Simulation summary

FeCo4Ni8 in C2/m (at 6 GPa) was studied in r2SCAN, where its magnetic moment equals 1.20 Bohr magnetons per atom.